First-principles data

r2SCAN+SOC gives the hexagonal Cd₂Ca(101̄0) surface (No. 194) (10.3 Å thick layer) a surface energy of 0.75 J/m².

SOGGA predicts that the orthorhombic In₄IrLa(001) surface (No. 51) (22.3 Å thick layer) (remark: doubtful: it includes the strain energy of another functional's geometry) has a surface energy of 1.05 J/m².

hybrid DFT (HSE06) predicts that the tetragonal Pt₅Co₃(110) surface (No. 123) (5.7 Å thick layer) (remark: doubtful: it includes the strain energy of another functional's geometry) has a surface energy of 2.03 J/m².

hybrid DFT (HSE06) predicts that the tetragonal ZnNiPtHf(100) surface (No. 119) (5.9 Å thick layer) (remark: doubtful: it includes the strain energy of another functional's geometry) has a surface energy of 1.91 J/m².

DFT (r2SCAN) predicts that the tetragonal IrTi₂Ge₂(100) surface (No. 128) (9.6 Å thick layer) has a surface energy of 1.55 J/m².

DFT (r2SCAN) gives the tetragonal GaNiFeNb(100) surface (No. 119) (3.8 Å thick layer) a surface energy of 2.23 J/m².

r2SCAN+SOC gives the monoclinic Zn₄Au₂Zr₃(001) surface (No. 12) (21.0 Å thick layer) (remark: doubtful: it includes the strain energy of another functional's geometry) a surface energy of 1.45 J/m².

DFT (r2SCAN) gives the rhombohedral ZnAgMgSr(112̄0) surface (No. 160) (7.0 Å thick layer) a surface energy of 0.74 J/m².

hybrid DFT (HSE06) gives the hexagonal Zr₆GeBi₂(101̄0) surface (No. 189) (6.6 Å thick layer) (remark: doubtful: it includes the strain energy of another functional's geometry) a surface energy of 1.40 J/m².

r2SCAN+rVV10 gives the (110) surface of Y4RuNi3 (P4/mmm) (4.7 Å film) (remark: doubtful: it includes the strain energy of another functional's geometry) a surface energy of 1.38 J/m².

DFT (PBEsol) predicts that the monoclinic NiNb₂As(010) surface (No. 11) (5.4 Å thick layer) has a surface energy of 2.44 J/m².

hybrid DFT (HSE06) gives the orthorhombic Al₃AgTi₂(010) surface (No. 65) (6.2 Å thick layer) (remark: doubtful: it includes the strain energy of another functional's geometry) a surface energy of 2.07 J/m².

DFT (r2SCAN) predicts that the (0001) surface of Bi (P63/mmc) (10.4 Å film) has a surface energy of 0.29 J/m². Experimentally, Bi (phase not stated) has a mean surface energy of 0.5 J/m² (513 K).

hybrid DFT (HSE06) gives the trigonal SnFe₅(101̄0) surface (No. 164) (3.5 Å thick layer) (remark: doubtful: it includes the strain energy of another functional's geometry) a surface energy of 1.82 J/m².

r2SCAN+SOC predicts that the (11-20) surface of C40 NbSi2 (P6422) (4.0 Å film) (remark: doubtful: it includes the strain energy of another functional's geometry) has a surface energy of 2.10 J/m².

DFT (r2SCAN) predicts that the tetragonal NiTiSrAs₂(100) surface (No. 119) (7.9 Å thick layer) has a surface energy of 1.09 J/m².

hybrid DFT (HSE06) gives the hexagonal AlMoTiC(112̄0) surface (No. 186) (6.0 Å thick layer) (remark: doubtful: it includes the strain energy of another functional's geometry) a surface energy of 2.76 J/m².

hybrid DFT (HSE06) gives the rhombohedral MoGeO₂(112̄0) surface (No. 166) (5.6 Å thick layer) (remark: doubtful: it includes the strain energy of another functional's geometry) a surface energy of 0.77 J/m².

DFT (r2SCAN) gives the hexagonal In₂SrN₂(112̄0) surface (No. 194) (7.0 Å thick layer) a surface energy of 1.11 J/m².

DFT (r2SCAN) predicts that the tetragonal NiPd₄Fe₄(001) surface (No. 139) (3.6 Å thick layer) has a surface energy of 1.93 J/m².

optB88-vdW gives the orthorhombic Ru₃Cr(001) surface (No. 59) (9.2 Å thick layer) (remark: doubtful: it includes the strain energy of another functional's geometry) a surface energy of 2.82 J/m².

DFT (PBEsol) predicts that the (010) surface of YHfNi2Al4 (Amm2) (8.1 Å film) has a surface energy of 1.94 J/m².

DFT (PBEsol) predicts that the tetragonal YLa₂Mg₅(110) surface (No. 139) (7.7 Å thick layer) has a surface energy of 0.91 J/m².

r2SCAN+SOC gives the tetragonal Nb₅SiAs₂(100) surface (No. 140) (10.0 Å thick layer) (remark: doubtful: it includes the strain energy of another functional's geometry) a surface energy of 1.91 J/m².

hybrid DFT (HSE06) predicts that the tetragonal Pt₈Ta(001) surface (No. 139) (7.8 Å thick layer) (remark: doubtful: it includes the strain energy of another functional's geometry) has a surface energy of 2.36 J/m².

hybrid DFT (HSE06) predicts that the tetragonal Ga₅FeRu₄(110) surface (No. 123) (8.4 Å thick layer) (remark: doubtful: it includes the strain energy of another functional's geometry) has a surface energy of 1.63 J/m².

DFT (PBEsol) gives the tetragonal NiCoSrP₂(100) surface (No. 119) (5.7 Å thick layer) a surface energy of 1.23 J/m².

hybrid DFT (HSE06) predicts that the hexagonal ZnNi₃Sc₂(101̄0) surface (No. 194) (12.9 Å thick layer) (remark: doubtful: it includes the strain energy of another functional's geometry) has a surface energy of 1.76 J/m².

HSE12 predicts that the monoclinic Sn₆Cu₄AuCo(100) surface (No. 12) (6.2 Å thick layer) (remark: doubtful: it includes the strain energy of another functional's geometry) has a surface energy of 0.97 J/m².

DFT (PBEsol) predicts that the orthorhombic Pt₂FeV(100) surface (No. 59) (8.6 Å thick layer) (remark: doubtful) has a surface energy of 2.28 J/m².

DFT (r2SCAN) gives the orthorhombic ZnMgSe₂(010) surface (No. 26) (7.1 Å thick layer) a surface energy of 0.48 J/m².

DFT (PBEsol) gives the monoclinic Ag₄SbSe₄(110) surface (No. 12) (14.7 Å thick layer) a surface energy of 0.27 J/m².